trigonal AlBaGeH in P3m1, ε_[0001] = -2.25%, uniaxial
functional: r2SCAN
calculated minimum direct band gap: 1.394 eV